single Hf atom on free-standing ML 1T-PtS2 with a top-bottom S vacancy pair at the shortest possible separation / RPBE on r2SCAN+rVV10 geometries (remark: not checked against measurements; may not be converged; the empty opening is metastable; a trap on the path costs more to leave; leaving the opening costs more) / through-plane migration barrier across the sheet from the landing site 0.24 eV
zircon-type hafnium silicate, vacancy–F defect pair (Vac_O–F_O), ground-state configuration along the migration path / r2SCAN meta-GGA (remark: a rival form or path lies close; not checked against measurements) / relaxation volume (charge state +1, electron reservoir at the VBM) -2.8 Å³ / relaxation volume ΔV_rel of the +1 charge state, Fermi energy at the conduction band edge 1.1 Å³